Calculated properties

Formula	Symmetry	System	Functional	Result
Cd5HgZn2S8	P3m1	on the lattice of Cd5HgZn2Se8	r²SCAN	average nearest-neighbor distance 2.575 Å; mean distance between the sulfur site and the 4 closest atoms 2.612 Å
alpha-PbO2-type GeO2	Pbcn	+3% shear strain between [010] and [100]	r²SCAN	average nearest-neighbor distance 1.860 Å; distance from oxygen to the closest atom in its first coordination shell 1.856 Å; first-shell O bond distance (max.) 1.967 Å
Rb2PdHg2Cl8	C2/m, No. 12	under +1.5% shear between [010] and [001]	r²SCAN	average nearest-neighbor distance 2.488 Å; distance from rubidium to the closest atom in its first coordination shell 3.368 Å
Ta4ZnGeC2	P-6m2, No. 187	lattice fixed to that of V4ZnGeC2	r²SCAN	average nearest-neighbor distance 2.204 Å; mean distance between the tantalum site and the 3 closest atoms 2.085 Å